Computed values

According to hybrid DFT (HSE06), a neutral Ti vacancy in TiV2Sn in P42/mmc (32-atom cell) has a density of states within about 0.4 eV of the Fermi level of 0.810 states/eV per atom.
According to DFT (r2SCAN), a neutral Ir-on-Sc antisite (next to 1 Cu, 4 Ir, 3 Mg and 6 Sc) in MgSc4Ir2Cu in R-3m (32-atom cell) has a density of states within about 0.4 eV of the Fermi level of 0.597 states/eV per atom.
At the HSE12s level, indium at the magnesium position (14-fold site) in rhombohedral Mg4Rh2AuCu in R-3m, #166 (1 out of 16) shows a density of states within about 0.4 eV of the Fermi level of 0.320 states/eV per atom.
At the r2SCAN+SOC level, a neutral vacant palladium site (site 2 of 7) in monoclinic Pd11In5 in P2/m, #10 (32-atom supercell) shows a density of states within about 0.4 eV of the Fermi level of 0.357 states/eV per atom.